Calculated properties

crystal, symmetry, system, method, remark, result
InGaZnO₄ in the amorphous state, -, "O atom (bonded to 1 In, 2 Ga and 1 Zn; 3.11 Å from the defect) at an O vacancy holding one H (charge -1; as H on metal; the missing O was bonded to 1 In and 2 Ga; nearest metals Ga at 1.7 Å, Ga at 1.8 Å, In at 2.4 Å, Zn at 2.8 Å and Zn at 3.2 Å)", r²SCAN, "not checked against measurements; a learned potential made the glass; metals trap two of the electrons, and in HSE06 such forms are almost never as stable as charge +1; without the cell's charged background, about 0.2 eV higher per unit of positive charge; with the core hole its sign may differ", initial-state O 1s binding-energy shift (relative to its element's mean in the defect-free film) 0.26 eV; initial-state O 1s binding-energy shift (relative to the same atom without the defect) 0.12 eV
"aqueous cleavage of the Sn-O bond of Sn(OH)3-OZn(OH)(H2O)2 (a cluster model of an oxide of In, Ga, Zn or Sn, such as IGZO or ITO) by HF with H3O⁺", -, "3 further explicit waters, etchant at 1 mol/L, its parts already together, a path on which the metal first binds the new group", r²SCAN-D4/SMD//B3LYP-D4, "this method missed its lab check; includes the metal's uptake of water; the metal may hold too few waters; forms with a further bridge, which can be much lower, were left out", Gibbs energy of the reactant complex relative to the separated reactants (25 °C) -159.3 kJ/mol
16-formula-unit cell of α-PbO₂-phase TiO₂ containing 3 Ta and 1 Li in place of Ti atoms, -, "lowest arrangement found, stress-free", HSE06 on r²SCAN+rVV10 geometries, the same calculation in r2SCAN+rVV10 missed its lab check; the rutile cell can't hold a distortion that may lower it; these methods wrongly put other TiO2 phases below rutile; the α-PbO2-type cell's phonons weren't tested, energy relative to the rutile phase -2.5 meV per formula unit
fcc gold, -, "C interstitial (Cᵢ), in the lowest form on its migration path", r²SCAN, the same calculation in PBEsol missed its lab check, relaxation volume 13.5 Å³
amorphous In-Ga-Zn oxide (In:Ga:Zn = 10:1:1), -, "In atom (bonded to 6 O; 3.99 Å from the defect) at an O vacancy (charge +2; the missing O was bonded to 2 In and 1 Zn; nearest metals In at 2.4 Å, Zn at 2.5 Å, In at 2.6 Å, In at 3.3 Å and In at 3.6 Å)", r²SCAN, "such values missed their lab check, which had only other elements; a learned potential made the glass; the structure isn't a minimum in HSE06; includes a lasting rearrangement of the glass", quadrupole coupling C_Q of ¹¹⁵In 306 MHz; field-gradient asymmetry η 0.29
fluorine incorporated in place of oxygen in an amorphous In-Zn-O network (In-to-Zn ratio of 1 to 3), -, "at an O site originally bonded to Zn at 1.95 Å, Zn at 2.00 Å, Zn at 2.03 Å, In at 2.05 Å, Fermi level at the conduction band minimum, against ½F2 and ½O2", HSE06 (relaxed in HSE06), a learned potential made the glass; not checked against measurements; one site in one model; includes a lasting rearrangement of the glass, formation energy (charge +1) -1.13 eV
amorphous Ga-Zn oxide (Ga:Zn = 1:5), -, "Zn atom (bonded to 4 O; 3.75 Å from the defect) at an O vacancy (charge 0; the missing O was bonded to 2 Ga and 1 Zn; nearest metals Ga at 1.3 Å, Ga at 1.5 Å, Zn at 2.6 Å, Zn at 3.1 Å and Zn at 3.1 Å)", LAK on r²SCAN geometries, such values missed their lab check; a learned potential made the glass, quadrupole coupling C_Q of ⁶⁷Zn -34.2 MHz
"shorted FeCAP made of (001)-oriented Pca21 Hf₀.₅Zr₀.₅O₂ and (111)-oriented, titanium-terminated TiC electrodes", -, "8 cation planes thick, ordered alloy, rock-salt TiC strained to fit the film, abrupt single-domain model, polarization counted from cubic fluorite, polarized from bottom to top, with one O moved from the film's outermost layer into the electrode at the bottom interface, one per 79 Å², neutral cell, planes counted from the interface that the polarization points away from", r²SCAN+rVV10, not checked against measurements; an electrode reconstructed; the defect may be spread over several sites; the film became distorted at an interface, density of states at the Fermi level in cation plane 7 0.064 per eV per cation; density of states at the Fermi level in cation plane 8 0.33 per eV per cation
amorphous indium gallium zinc oxide (In:Ga:Zn = 2:1:1 in atomic ratio) with interstitial oxygen, -, "at a site where it rests at charge 0 as a peroxide ion, with O bonded to Ga at 2.05 Å, In at 2.49 Å, In at 2.60 Å, and O bonded to In at 2.15 Å, In at 2.21 Å", HISS, "a learned potential made the glass; not checked against measurements, and a related check on crystals missed; a single hole may be bound too weakly; one site in one model; includes a lasting rearrangement of the glass; a lower form of another sort isn't counted", effective correlation energy U -1.86 eV
isolated Fe adatom at the A-type step (square microfacet) of Pt(111), -, -, transition-state theory on RPBE with PBEsol's prefactor, "the same calculation in r2SCAN+rVV10 missed its lab check on barriers; the prefactor is assumed, and may be tenfold off", rate per path of descending the step by exchange (25 °C) 4.5e+07 s⁻¹; rate per path of descending the step by exchange (100 °C) 4.3e+08 s⁻¹; rate per path of descending the step by exchange (250 °C) 5.6e+09 s⁻¹; rate per path of descending the step by exchange (400 °C) 2.3e+10 s⁻¹
an Al vacancy near the interface of Al2O3 on Al0.25Ga0.75N(0001), -, "3.4 Å into the Al0.25Ga0.75N from interface 1, the Ga face, (0001), of Al0.25Ga0.75N against Al2O3, at a site bonded to 4 N", HISS, one site in one model; a metastable level in HSE06; the defect moves or rebonds away from this site; a broken-symmetry spin state; the same calculation in HSE06 missed its lab check, transition level above valence band of Al0.25Ga0.75N (+2/+1) 0.44 eV
adsorbate-free (111) surface of CoSi₂ with Si/Co/Si as its top three atomic layers, -, "C atom (bonded to 3 H and C; one of 6 alike) of intact adsorbed SiH2(NHtBu)2, coverage 0.91 per nm²", PBEsol ΔSCF on r²SCAN+rVV10 geometries, "not checked against measurements; at best metastable, as a reacted form is lower", "core-level C 1s binding-energy shift (relative to C bonded to 3 H and C in gaseous SiH2(NHtBu)2, after adding the adsorbate-free surface's work function) -0.54 eV"
the gas-phase protolysis TiHF3 + H2 → TiH2F2 + HF, -, -, collision-limit rate theory on ωB97M-V//ωB97X-D3(BJ), "this method missed its lab check on rates; no saddle was found, and the real rate may be far lower", "log10 of an upper bound on the reaction probability per collision (100 °C, high-pressure limit) -27.3; log10 of an upper bound on the reaction probability per collision (200 °C, high-pressure limit) -21.4; log10 of an upper bound on the reaction probability per collision (300 °C, high-pressure limit) -17.5; log10 of an upper bound on the reaction probability per collision (400 °C, high-pressure limit) -14.8"
tungsten-containing Σ = 3 (111)[1-10] symmetrical tilt (coherent twin) boundary in face-centred cubic Rh, -, 1.33 solute atoms per nm², r²SCAN, this method missed its lab check, segregation energy from its most stable site in bulk Rh (negative if bound) (most stable site) -0.06 eV
Si on Ga's site with added H near the interface of Al2O3 on cation-terminated In0.5Ga0.5As(001), -, "3.7 Å into the In0.5Ga0.5As from interface 1, the upper cation-terminated (001) face of In0.5Ga0.5As against Al2O3", r²SCAN, one site in one model; includes a wider rearrangement of the stack; not checked against measurements, binding energy (positive if bound) relative to a free H atom (charge 0 before and after) 2.30 eV
hexagonal niobium nitride (NbN), P-6m2, "Pd diffusion via vacancies, on N's site, paired with a vacancy of N, rich limits set by the pure elements or spontaneous vacancies, ignoring other compounds", r²SCAN, this method missed its lab check; an upper bound; diffusion in real samples may be far faster, activation energy of diffusion with equilibrium vacancies (Nb-rich) 4.68 eV; activation energy of diffusion with equilibrium vacancies (N-rich) 7.34 eV